DFT results

crystal; case; functional; effective coordination number of N; average bond length l_av of N [angstrom]
cubic zinc-blende AlN with 8.33% of the cations substituted by Sr and 8.33% by Si; relaxed lattice parameters and positions (zero stress), one Al₄₀Sr₄Si₄N₄₈ SQS, no configurational averaging; r²SCAN+rVV10; 3.6; 1.886
layered hexagonal (held flat) AlN with Mg on 12.5% of the cation sites and Zr on 12.5% of the cation sites, with the dopants filling whole columns along c; σ = 0, Al₃₆Mg₆Zr₆N₄₈ supercell; r²SCAN+rVV10; 4.4; 1.981